PdMg5Y (space group Cmcm) | DFT-r2SCAN | N(EF): 0.38 per eV per atom
RuYLa2 (space group Cmcm) | DFT-r2SCAN | N(EF): 0.73 per eV per atom
PbMgEu (space group Pnma) | DFT-r2SCAN | N(EF): 0.28 per eV per atom
Y2Ta4Ga3N3 (space group C2/c) | DFT-r2SCAN | N(EF): 0.32 per eV per atom
Sc3Se2S2 (space group C2/m) | DFT-r2SCAN | N(EF): 0.35 per eV per atom
Ga2AgSe4 (space group P-42m) | r2SCAN+rVV10 | N(EF): 0.48 per eV per atom
AuMnTe2 (space group R-3m) | r2SCAN+rVV10 | N(EF): 0.24 per eV per atom
Pd14VMg (space group P4/mmm) | DFT-r2SCAN | N(EF): 1.09 per eV per atom
ZnFe4C (space group C2/c) | DFT-r2SCAN | N(EF): 0.59 per eV per atom
Ca2AgN (space group R3m) | DFT-r2SCAN | N(EF): 0.089 per eV per atom
InZr4C3 (space group P63/mmc) | DFT-r2SCAN | N(EF): 0.21 per eV per atom
Al7Sr8 (space group P213) | DFT-r2SCAN | N(EF): 0.18 per eV per atom